Computed values

According to r²SCAN, Nb substituting for Hf in MgHfPt2Bi2 (Fdd2) (1 in 4) has an a of 9.142 Å, a b-axis length of 9.138 Å, a unit-cell edge length c of 13.02 Å, a doped-site bond distance d_avg, averaged over the 4 nearest neighbours of 2.696 Å and a change in average atomic volume of -0.242 %.
According to r²SCAN, a (100)-oriented Co3Ni surface (I4/mmm, no. 139) (5.2 Å slab) has a near-Fermi-level density of states (DOS, window half-width ≈ 0.2 eV) of 0.836 states/eV per atom, a spin polarization around the Fermi energy of -61.38 % and a max. atomic spin moment m_s of 2.096 μ_B.